| Compound | System | Method | Remark | Mixing enthalpy ΔH_mix with respect to PbBi₂Te₄ and PbSb₂Te₄ in the same 2D structure [meV/atom] |
|---|---|---|---|---|
| Bi₂Pb₃Sb₄Te₁₂ | isolated sheet | DFT-r2SCAN | doubtful: the cell and its end members may not have kept one structure | -0.989 |